| formula | space group | case | functional | net spin moment [μB/atom] | measured |
|---|---|---|---|---|---|
| MnAlGe | - | (100) film, about 10 Å thick, with Cr for the outermost Mn | PBE+rVV10L | 0.7 | - |
| MgGdGa | P-62m | (10-10) surface, 6.3 Å film | r2SCAN meta-GGA | 2.7 | - |
| orthorhombic WTiO4 | Imm2, No. 44 | - | r2SCAN meta-GGA | 0.3 | - |
| hcp Co | P63/mmc | - | DFT (PBEsol) | 1.6 | saturation moment per atom 1.7 μB (hcp) |
| Heusler Co2FeSi (110) | - | 3.9 Å film | DFT (PBEsol) | 1.2 | - |
| rhombohedral NiClI | R3m, No. 160 | - | HSE03 | 0.7 | - |
| orthorhombic Co3B (001) | Pnma, No. 62 | 6.5 Å film | r2SCAN+rVV10 | 1.1 | - |
| L10 NiFe | P4/mmm | (110) surface, 8.9 Å film | DFT (PBEsol) | 1.7 | - |